Simulation summary

Crystal, Case, Theory, Remark, Result
reaction CCHCHCHCCHO* + O* → CCCHCHCCHO* + OH* on the Mo(111) surface, -, harmonic transition-state theory on RPBE//rev-vdW-DF2, -, log10 of the forward rate constant in site⁻¹ s⁻¹ at 200 °C and unit coverages 3.7; log10 of the forward rate constant in site⁻¹ s⁻¹ at 300 °C and unit coverages 5.4; log10 of the forward rate constant in site⁻¹ s⁻¹ at 400 °C and unit coverages 6.5; base-10 logarithm of the per-site reverse rate constant in s⁻¹ at 300 °C and unit coverages 3.5
reaction N2H4* + Cl* → NH2NH* + HCl* on Ru(0001) precovered with 6.9 Cl per nm², surface cell area 1.02 nm², harmonic transition-state theory on optB88-vdW//rev-vdW-DF2, "the same calculation in rev-vdW-DF2 missed its lab check on clean surfaces' barriers; the barrier may be too high, as the path starts above the reactants' lowest state", log10 of the forward rate constant in site⁻¹ s⁻¹ at 200 °C and unit coverages 1.1; log10 of the forward rate constant in site⁻¹ s⁻¹ at 300 °C and unit coverages 3.6; log10 of the forward rate constant in site⁻¹ s⁻¹ at 400 °C and unit coverages 5.4
breakdown of CCHCHC already adsorbed on rhodium (111) into CHCHC* and adsorbed C, -, harmonic transition-state theory on rev-vdW-DF2, this method missed its lab check on barriers, log10 of the forward rate coefficient in s⁻¹ at 200 °C -2.8; log10 of the forward rate coefficient in s⁻¹ at 300 °C 0.0; log10 of the forward rate coefficient in s⁻¹ at 400 °C 2.0; base-10 logarithm of the per-site reverse rate constant in s⁻¹ at 300 °C and unit coverages 4.2